Task: estimate the r2SCAN result for a Ga atom (bonded to 5 O; 3.39 Å from the defect) at an O vacancy (charge 0; the missing O was bonded to 1 Ga and 2 Zn; nearest metals Ga at 1.4 Å, Zn at 1.8 Å, Zn at 1.9 Å, Ga at 2.9 Å and Ga at 3.0 Å) in amorphous InGaZnO4 (cooled at 3 K/ps) (remark: not checked against measurements; a learned potential made the glass; with the core hole its sign may differ).
Answer: Ga 1s BE shift (initial state only) vs. mean Ga BE of the defect-free film -0.10 eV and change in the atom's initial-state Ga 1s binding energy on introducing the defect -0.35 eV

Task: estimate the r2SCAN on r2SCAN+rVV10 geometries result for a C atom (in C6H14O3V; bonded to H, O and 2 C; one of 2 alike) of the adsorbed product of the step O-H* + VO(OiPr)3 → O-VO(OiPr)2* + iPrOH on α-cristobalite SiO2(101) slab with single (Q3) silanols at a coverage of 4.9 nm⁻² (adsorption density 0.61 nm⁻²) (remark: the product may have lower forms).
Answer: net Bader charge of the carbon atom in the ground state 0.45 e, Q_Bader of C (final state, incl. core-hole charge) -0.58 e and increase in the adsorbate's Bader electron population with the core hole (an overestimate of the charge transfer) 0.12

Q: What does LDA give for the Ruddlesden-Popper form of Sr4Ti3O10 ((001) film at +2% biaxial strain, space group Aea2) (remark: not checked against measurements)?
A: The strain energy E_strain relative to the zero-stress cell is 143.1 meV per formula unit and the average in-plane normal stress (positive in tension) is 5.0 GPa.

Task: estimate the r2SCAN+rVV10 result for MoO2Cl2 adsorbed on a full inhibitor layer of butylphosphonic acid (bound by BuPO3H2 + OH* → PC4H10O3* + H2O; 3.3 per nm²), less one molecule per cell, on amorphous HfO2 with 6.7 OH per 100 Å² of surface (supercell area of 1.19 nm²) (remark: not checked against measurements; one patch of a glass that a learned potential made).
Answer: adsorption energy of the intact molecule, negative when bound -1.10 eV

Q: What does rev-vdW-DF2 give for an ordered monolayer of the carboxylic acid C7H6O2 (R-COOH → RCOO* + ½ H2, R = phenyl) on bare Cu(100) (4.51 molecules per nm², 2 per cell) (remark: not checked against measurements)?
A: The ΔE_rxn per molecule (vs uncoated surface + gas, negative if favourable) is -1.25 eV, the monolayer formation energy per unit area from the uncoated surface and the gas (negative if favourable) is -5.6 eV/nm² and the bare-substrate work function is 4.81 eV.

Q: What does rev-vdW-DF2 give for an ordered monolayer of the phosphonic acid C6H6F9O3P (R-PO(OH)2 → RPO3H* + ½ H2, R = 1H,1H,2H,2H-perfluorohexyl) on pristine (110) facet of Mo (3.58 molecules/nm², 1 per cell) (remark: not checked against measurements)?
A: The ΔE_rxn per molecule (vs uncoated surface + gas, negative if favourable) is -3.09 eV, the monolayer formation energy per unit area from the uncoated surface and the gas (negative if favourable) is -11.1 eV/nm² and the bare-substrate work function is 4.86 eV.

Q: What does r2SCAN molecular dynamics give for the recoil ejection of GeH from the surface of Si0.5Ge0.5(100), with OH on each dimer's Si and H on its Ge, on alternate sides of the row (kick along the outward normal to the group GeH as a whole, which has 1 Ge-Ge and 2 Ge-Si bonds to the surface and whose Ge lies 2.12 Å below the highest atom, 1.22 nm² cell at 0 K, one trajectory after a recoil of 8.166 eV)?
A: The outward normal displacement Δz of GeH at 144.74 fs is 3.51 Å and the outward normal displacement Δz of GeH at 182.16 fs is 4.02 Å.

Q: What does ωB97M-V//PBE0-D3(BJ) give for the gas-phase reaction BBr3 + H2O → BBr2(OH) + HBr (remark: not checked against measurements; the barrier from the reactants' complex may be much higher)?
A: The single-step enthalpy barrier at 298 K from separated reactants is 27.3 kJ mol⁻¹, the Gibbs free energy of activation at 298 K and 1 bar (one step, relative to separated reactants) is 69 kJ mol⁻¹, the Gibbs free energy of activation at 500 K and 1 bar (one step, relative to separated reactants) is 97 kJ mol⁻¹ and the Gibbs free energy of activation at 700 K and 1 bar (one step, relative to separated reactants) is 126 kJ mol⁻¹.

Task: estimate the HSE06 (partly with r2SCAN force constants) + T-matrix and Boltzmann transport result for the Mg_{C} defect in 4H-silicon carbide (4H polytype, quasi-cubic C site, neutral charge state, Mg relaxed off-site into an interstitial–vacancy-like pair, directionally averaged) (remark: the same calculation in r2SCAN missed its lab check; from a small supercell, whose images affect the defect strongly).
Answer: defect density required to reduce the lattice thermal conductivity by 10% at 300 K 2.3e+18 cm⁻³ and defect density required to reduce the lattice thermal conductivity by 50% at 300 K 3.8e+19 cm⁻³

Q: What does rev-vdW-DF2 give for Mo(C5H5)(CO)3H in solid form (molecular crystal in the P21/c structure, primitive cell of 4 formula units) (remark: this method missed its lab check on differences between like compounds; probably too high, as the crystal has no thermal expansion or disorder)?
A: The entropy change on sublimation at 298 K and 1 bar is 199 J/(mol K).

Q: What does r2SCAN give for a free-standing 0.92 nm diameter [110] nanowire of TaP (I41md) (20 atoms per repeat, as Ta10P10)?
A: The density of states at the Fermi level is 0.312 states/(eV atom).

Q: What does HSE06 on r2SCAN geometries give for an In atom (bonded to 6 O; 3.29 Å from the defect) at an O vacancy holding one H (charge +1; as H on metal; the missing O was bonded to 1 In and 3 Zn; nearest metals Zn at 1.7 Å, In at 2.2 Å, Zn at 2.4 Å, Zn at 2.5 Å and In at 3.3 Å) in indium zinc oxide (amorphous, 1 In per 1 Zn) (remark: such values missed their lab check, which had only other elements; a learned potential made the glass)?
A: The C_Q (e²qQ/h) of ¹¹⁵In is 220 MHz.

Task: estimate the HSE06+rVV10 on r2SCAN+rVV10 geometries result for one K atom on free-standing graphene with a divacancy whose 4 rim atoms are replaced by N and O in turn (remark: the same calculation in r2SCAN+rVV10 missed its lab check; the top is a crossing of two electronic states).
Answer: energy at the penetration transition state, referenced to the free atom 1.54 eV and E_TS for penetration vs. adatom on the pristine sheet 2.87 eV

Task: estimate the transition-state theory on r2SCAN+rVV10 result for MoOCl4 adsorbed on a full inhibitor layer of aniline (bound by aniline → C6H6N* + ½ H2; 2.0 per nm²), less one molecule per cell, on clean (110) surface of tungsten (supercell area of 1.48 nm²) (remark: not checked against measurements; with estimated vibrations).
Answer: Arrhenius E_des for intact molecular desorption at 400 °C 6.79 eV, log10(A_des / s⁻¹) for molecular desorption at 400 °C 18.0, 250 °C rate constant for desorption as the intact molecule, as log10(k/s⁻¹) -47.5, 400 °C rate constant for desorption as the intact molecule, as log10(k/s⁻¹) -32.9 and 550 °C rate constant for desorption as the intact molecule, as log10(k/s⁻¹) -23.7

Q: What does PBEsol give for Mo in place of Si at the MoSi2(110) (tetragonal) / TiN(111) (Ti-terminated) coincidence interface (one antisite atom per 0.71 nm², 4:9 coincidence of surface cells, 0.1° rotation, TiN strained by 0.9% and 0.6%) (remark: the same calculation in r2SCAN missed its lab check; an idealized interface, with no sites tried inside the TiN; the conductor would break within itself first)?
A: The negative of the Rice–Wang embrittling potency for an antisite atom on the MoSi2 fracture surface is -0.69 eV.

Q: What does rev-vdW-DF2 on r2SCAN+rVV10 geometries give for single Ti atom on freestanding 1T-PtS2 monolayer with one S vacancy in the top S layer (remark: the same calculation in r2SCAN+rVV10 missed its lab check; the top is a crossing of two electronic states)?
A: The energy at the penetration transition state, referenced to the free atom is -3.88 eV.

Task: estimate the rev-vdW-DF2//r2SCAN+rVV10 result for the reaction HCl(g) → Cl(surface) + 1/2 H2(g) on Cl adsorbed on clean Pd(110), coverage 9.3 nm⁻² (cell area 0.86 nm²) (remark: r2SCAN+rVV10 missed its lab check; a rebuilt layer, which a real surface needn't reach; its electronic state is in doubt; r2SCAN+rVV10's magnetism here may be an artefact).
Answer: mean energy of reaction for building up this coverage from zero -0.67 eV

Q: What does r2SCAN ΔSCF on r2SCAN+rVV10 geometries give for a B atom (in C2H6B; bonded to 2 C, and to Si of the surface) of reacted BMe3 (split into C2H6B (on Si) and CH3 (on Si)) on bare Si(100) in the p(2×2) buckled-dimer reconstruction (adsorption density 0.85 nm⁻²) (remark: not checked against measurements; other products may be lower)?
A: The initial-state part of the B 1s shift (relative to B bonded to 3 C in gaseous BMe3) is 1.38 eV.

Q: What does scalar-relativistic Hartree-Fock give for an isolated pair of neutral H and Nb atoms (lowest electronic state found, classical scattering by the repulsive part of the potential, by centre-of-mass energy) (remark: not checked against measurements)?
A: The momentum-transport cross section for collisions at 100 eV is 1.11 Å², the momentum-transport cross section for collisions at 300 eV is 0.510 Å², the momentum-transport cross section for collisions at 1000 eV is 0.169 Å² and the momentum-transport cross section for collisions at 3000 eV is 0.0531 Å².

Task: estimate the DD-r2SCAN result for the V_{N}–V_{Si} center in β-silicon nitride (N site with Si coordination number 3 and average bond distance 1.73 Å, supercell moment 2 μB for charge +1, 1 μB for charge 0) (remark: such values missed their lab check).
Answer: full width at half maximum of the emission band at 0 K for electron capture at charge +1 0.60 eV

Q: What does r2SCAN+rVV10 give for an unsupported 8-cation-layer (011) slab cleaved from ferroelectric o-Hf0.5Zr0.5O2 (Pca21) (spontaneous polarization along c, Hf/Zr/Hf/Zr plane sequence, 2 OH⁻/37 Å² added to the + face, 2 H⁺/37 Å² to the − face) (remark: not checked against measurements)?
A: The Δd_7,8/d_bulk (cation layers counted from the positive-polarization face) is -2.1 %.

Task: estimate the optB88-vdW//rev-vdW-DF2 result for the surface reaction H2* + F* → HF* + H* on the Al-terminated Al3Ti(110) surface (remark: the same calculation in rev-vdW-DF2 missed its lab check; the saddle has no imaginary mode on a rigid slab; DFT didn't follow the whole path).
Answer: activation barrier with respect to the separately adsorbed reactants 1.38 eV

Q: What does ωB97M-V//ωB97X-D3(BJ) give for the TiF⁻ + NH3 dissociation channel of gas-phase TiF(NH3)⁻ (remark: not checked against measurements)?
A: The ΔE of dissociation at 0 K is 0.45 eV.

Q: What does RPBE + dilute-defect thermodynamics with r2SCAN vibrations give for a vanadium-on-Al antisite in tetragonal vanadium trialuminide (Al3V) (I4/mmm) (TiAl3 prototype, Wyckoff site with 4 equivalent positions per conventional cell, site symmetry -4m2) (remark: not checked against measurements)?
A: The log10 of the equilibrium defect concentration per lattice site at 400 °C in the stoichiometric crystal is -10.1, the lg c_d at thermal equilibrium, 400 °C, +0.2 at.% Al off stoichiometry, c_d per lattice site is -17.7 and the lg c_d at thermal equilibrium, 400 °C, +0.2 at.% V off stoichiometry, c_d per lattice site is -4.5.

Q: What does DD-PBE0 on HSE06 geometries give for the F_{O} defect in cubic yttrium oxide (Ia-3) (charge 0, spin 1/2, about C1 symmetry, nucleus: O with 4 Y at 2.21 to 2.29 Å, 4.32 Å from the atom with the most spin) (remark: this charge is never the stable one)?
A: The ¹⁷O isotropic hyperfine coupling constant is -14.5 MHz, the b(¹⁷O) in A∥ = a + 2b is -3.56 MHz, the ¹⁷O quadrupole coupling constant is -0.88 MHz and the local spin population from Voronoi analysis is 0.065 electrons.

Q: What does PBEsol ΔSCF on r2SCAN+rVV10 geometries give for a C atom (bonded to F and 2 C, and to Ru of the surface; C-F 1.41 Å, C-C 1.44 to 1.47 Å, C-surface Ru 2.14 Å) of intact adsorbed hexafluorobutadiene on pristine ruthenium (0001) substrate (adsorption density 0.99 nm⁻²) (remark: its lab check passed, but had no case like this)?
A: The carbon 1s electron binding energy below the Fermi level after calibration against a single experimental peak is 286.22 eV.

Task: estimate the B2GP-PLYP-D3(BJ)//ωB97X-D3(BJ) result for the gas-phase dissociative electron attachment e⁻ + SiI(NMe2)2 → Si(NMe2)2 + I⁻ (remark: not checked against measurements).
Answer: E_th (thermochemical, 0 K) -1.36 eV

Task: estimate the PBE0-D3(BJ) result for the gas-phase reaction Rh(EtCp)(C2H4)2 + H2 → RhH(C2H4)2 + EtCpH.
Answer: transition-state imaginary wavenumber (magnitude) 1113 cm⁻¹, interatomic distance of the breaking hydrogen-hydrogen bond in the transition structure 1.179 Å, internuclear distance of the partially broken Rh-C bond in the activated complex 2.721 Å, d_TS(C-H), forming bond 1.452 Å and d_TS(Rh-H), forming bond 1.621 Å

Q: What does r2SCAN+rVV10 give for O-covered NiAl(110) at a coverage of 17.3 O atoms/nm², starting from the clean surface (cell area 0.92 nm²) (remark: a rebuilt layer, which a real surface needn't reach; r2SCAN+rVV10's magnetism here may be an artefact)?
A: The pre-modification mean Bader charge, lifted surface Al bonded to 2 added O is 2.00 e, the final mean Bader charge on lifted surface Al with 2 bonds to added O is 2.23 e, the mean interatomic distance r(Al–Ni) in the unmodified structure for back bonds that remain intact when surface Al binds 2 added O and is lifted is 2.443 Å and the mean d(Al–Ni) of intact back bonds after modification (lifted surface Al bearing 2 added O) is 2.325 Å.

Q: What does ωB97M-V//r2SCAN+rVV10 give for the etch reaction ZnO(s) + 2 HCl(g) + 2 N2H4(g) → ZnCl2(N2H4)2(g) + H2O(g) of bulk solid phase of ZnO (P63mc) (remark: only r2SCAN+rVV10 has a lab check's verdict; the last uptake includes an O atom's return to its site)?
A: The overall ΔE per removed atom is -1.99 eV.

Q: What does transition-state theory on rev-vdW-DF2//r2SCAN+rVV10 give for the reaction O-H* + Ru(tmm)(CO)3 → O-Ru(CO)3(tmm·H)* (Ru(tmm)(CO)3 = tricarbonyl(trimethylenemethane)ruthenium) on native copper oxide modeled as Cu2O(100) with 5.6 bridging OH nm⁻² (lateral cell area 1.43 nm², under 10 Pa of gas) (remark: this method missed its lab check on sticking probabilities; with estimated vibrations)?
A: The Arrhenius activation energy of the reaction from the adsorbed state at 250 °C is 0.91 eV, the log10 of the first-order rate constant for reaction of the adsorbed species, in s⁻¹, at 250 °C is 3.5, the base-10 logarithm of the reverse rate coefficient in s⁻¹ at 250 °C is 7.5 and the log₁₀ of the forward reaction rate per surface site (s⁻¹) at 250 °C, back reaction ignored is -4.9.

Task: estimate the r2SCAN result for a Ga atom (neighbours O at 1.86, 1.89, 1.90 and 1.95 Å; nearest metal Ga at 2.90 Å; 2.39 Å from the defect) at an O vacancy holding one H (charge 0; as H on metal; the missing O was bonded to 1 In and 3 Ga; nearest metals Ga at 1.8 Å, Ga at 2.0 Å, Ga at 2.4 Å, In at 2.5 Å and Ga at 3.3 Å) in amorphous oxide with a metal composition of In:Ga:Zn = 1:4:1 (remark: not checked against measurements; a learned potential made the glass; this method's Ga and In couplings were 30 to 70% too small in two measured radicals; the isotropic part lacks core polarization; this form is never the stable one in HSE06).
Answer: ⁶⁹Ga isotropic HFC constant 322 MHz, ⁶⁹Ga hyperfine tensor principal component with the smallest absolute value 295 MHz, ⁶⁹Ga hyperfine principal value (intermediate in magnitude) 300 MHz and principal ⁶⁹Ga HFCC (largest in magnitude) 372 MHz